Simulation summary

rev-vdW-DF2//r2SCAN+rVV10 gives the reaction InCp → In* + C5H5* (InCp = (cyclopentadienyl)indium) at a full inhibitor layer of butanethiol (bound by BuSH → C4H9S* + ½ H2; 5.9 per nm²) on bare Mo(110) slab (1.54 nm² of surface per supercell) (remark: not checked against measurements; a higher saddle may lie on the way; from a constrained structure, not a true saddle; other bonds change too; the inhibitors move aside, over an unknown barrier; the top may be a constrained point on the way into the layer) a transition-state energy (relative to the separated reactants) of 2.23 eV and a shift of the transition-state energy by the inhibitor (inhibited less uninhibited surface, each at its best site) of 4.53 eV.